r2SCAN run on Tl3RuO7 in Pbam, orthorhombic finished: DOS at the Fermi level (SOC included) = 0.06 per eV per atom
r2SCAN run on IrAsO4 in I4_1md, tetragonal finished: DOS at the Fermi level (SOC included) = 0.18 per eV per atom
r2SCAN+rVV10 run on Sr3Pd4Sb4 in Immm, orthorhombic finished: DOS at the Fermi level (SOC included) = 0.41 per eV per atom
r2SCAN run on Tl2Cu2SeS3 in C2, monoclinic finished: DOS at the Fermi level (SOC included) = 0.017 per eV per atom
r2SCAN run on Sr3Au4Zn2Al2 in P-3m1 finished: DOS at the Fermi level (SOC included) = 0.52 per eV per atom
r2SCAN run on MoNi6Sb in Pmm2 finished: DOS at the Fermi level (SOC included) = 0.73 per eV per atom
r2SCAN run on Ti2PtGa in P4/mmm finished: DOS at the Fermi level (SOC included) = 0.59 per eV per atom
r2SCAN run on BaCo4Sb12 in Im-3, cubic finished: DOS at the Fermi level (SOC included) = 0.33 per eV per atom
r2SCAN run on MgAgAuGa in F-43m, cubic finished: DOS at the Fermi level (SOC included) = 0.21 per eV per atom
r2SCAN+rVV10 run on In2Sn2Bi3 in Cmmm, orthorhombic finished: DOS at the Fermi level (SOC included) = 0.53 per eV per atom
r2SCAN run on Sr2AgAu3As4 in P-4m2, tetragonal finished: DOS at the Fermi level (SOC included) = 0.36 per eV per atom
r2SCAN run on NbRh6Ir2 in C2/m, monoclinic finished: DOS at the Fermi level (SOC included) = 1.03 per eV per atom, cohesive energy per atom with spin-orbit coupling (SOC) = 5.86 eV/atom